* low quartz (SiO2), Al(Si)-N(O) associate, charge 0, spin 1, about C1 symmetry, nucleus: O with 1 Si at 1.58 Å and 1 Al at 1.70 Å, 2.78 Å from the atom with the most spin: DD-PBE0 on HSE06 geometries isotropic ¹⁷O HFCC -3.29 MHz, electron–nuclear dipolar coupling constant T for ¹⁷O (A∥ = A_iso + 2T) -1.46 MHz, ¹⁷O quadrupolar coupling constant CQ -3.56 MHz, spin-up minus spin-down electron count in the atom's Voronoi cell 0.014 electrons
* elementary step cyclo[C(CHCH3)CHCHCHCHCH]* → cyclo[C(CHCH2)CHCHCHCHCH]* + H* on the Mo(111) surface: rev-vdW-DF2 (remark: not checked against measurements) energy of reaction with all species adsorbed separately -0.31 eV
* low-density amorphous InGaZnO4 (5.24 g/cm³), O atom (bonded to 2 In and 1 Ga; 3.08 Å from the defect) at an O vacancy holding two H (charge 0; as two H on metals; the missing O was bonded to 2 In and 1 Ga; nearest metals Ga at 1.8 Å, In at 2.3 Å, In at 2.4 Å, Ga at 3.2 Å and Ga at 3.4 Å): DFT-r2SCAN (remark: such values missed their lab check; a learned potential made the glass) NQCC C_Q for ¹⁷O 5.00 MHz, EFG asymmetry parameter η 0.71
* non-crystalline In-Zn oxide of metal composition In:Zn = 5:1, O atom (bonded to 2 In and 2 Zn; 4.00 Å from the defect) at an O vacancy (charge +2; the missing O was bonded to 4 In and 1 Zn; nearest metals Zn at 2.2 Å, In at 2.5 Å, In at 2.6 Å, In at 2.7 Å and In at 2.8 Å): LAK on r2SCAN geometries (remark: such values missed their lab check; a learned potential made the glass; the sign means little, as η is near 1) NQCC C_Q for ¹⁷O 1.94 MHz
* O-O dimer formed by self-trapped holes (peroxide, defect charge +2) in an amorphous oxide with cation ratio In:Ga:Zn = 1:3:2, on atoms at most a few Å from an O site at the VB maximum, starting bond distances to Zn/Zn/In = 1.90/1.91/2.06 Å, EC − EF = 0, ref. perfect film: DFT-r2SCAN (remark: a learned potential made the glass; not checked against measurements, and a related check on crystals missed; one site in one model; the holes would rather be in the valence band) defect formation energy, q = +2 3.95 eV
* initially bare Ru(10-10), after adsorbing 6.5 O per nm², 0.92 nm² cell: r2SCAN+rVV10 (remark: r2SCAN+rVV10's magnetism here may be an artefact) mean Bader charge before modification of surface Ru bonded to 1 O of the added atoms -0.04 e, mean Bader charge of surface Ru bonded to 1 added O, after modification 0.28 e, average initial length of the Ru–Ru back bonds left unbroken by the modification, for surface Ru atoms that bond to 1 added O 2.637 angstrom, mean bond distance from surface Ru carrying 1 added O to its back-bonded Ru neighbors, intact bonds, after modification 2.654 angstrom
* Al2O3(0001) (α phase, clean surface), O atom (bonded to C and Ti, and to Al of the surface; one of 3 alike) of intact adsorbed Ti(OiPr)4, surface concentration Γ = 0.73 nm⁻²: r2SCAN on r2SCAN+rVV10 geometries Bader effective charge of oxygen in the ground state -1.29 e, Bader charge on core-ionised O, counting the hole's positive charge -0.78 e, Bader electrons gained by the adsorbate upon core-hole creation (overestimates the charge transfer) 0.18, range of initial-state O 1s core-level shifts among like atoms (max − min) 0.36 eV
* neutral Ne atom interacting with a neutral Ca atom in vacuum, pair energy minus the sum of the isolated-atom energies, lowest state found: scalar-relativistic r2SCAN (remark: not checked against measurements) interaction energy ΔE_int at 0.125 Å 10090.8 eV, interaction energy ΔE_int at 0.15 Å 7393.7 eV, interaction energy ΔE_int at 0.2 Å 4292.2 eV, interaction energy ΔE_int at 0.25 Å 2688.1 eV, interaction energy ΔE_int at 0.3 Å 1798.8 eV, interaction energy ΔE_int at 0.35 Å 1275.7 eV
* SiHOC(CH3)(CHC(CH3)(O)) on the Ni/Si-terminated NiSi(111) surface: RPBE//rev-vdW-DF2 (remark: the same calculation in rev-vdW-DF2 missed its lab check) formation energy referenced to gas-phase CH4, H2O, SiH4 and H2 5.28 eV
* gas-phase reaction AlH2(NEt2) → AlH + HNEt2: transition-state theory on CCSD(T)//PBE0-D3(BJ) (remark: not checked against measurements) log10 k∞ (s⁻¹) at 200 °C -16.8, log10 k∞ (s⁻¹) at 300 °C -11.5, log10 k∞ (s⁻¹) at 400 °C -7.8
* solid In(iPr-guan)(NMe2)2, molecular solid, P21/c, 4 f.u. per primitive cell, assumed isostructural with the gallium analogue: rev-vdW-DF2 (remark: the real compound may be bridged, and far less volatile) average length of the In–N bonds 2.145 angstrom, minimum intermolecular H–H distance 2.19 angstrom, smallest intermolecular N–H separation 2.67 angstrom, smallest intermolecular C–H separation 2.84 angstrom, smallest intermolecular In–C separation 4.36 angstrom
* gas-phase reaction Ir(thd)(cod) → Ir(thd) + cod, cod: 1,5-cyclooctadiene, thd: 2,2,6,6-tetramethyl-3,5-heptanedionato: r2SCAN-D4//PBE0-D3(BJ) (remark: not checked against measurements) bond dissociation enthalpy (BDE) at 298 K 496.2 kJ/mol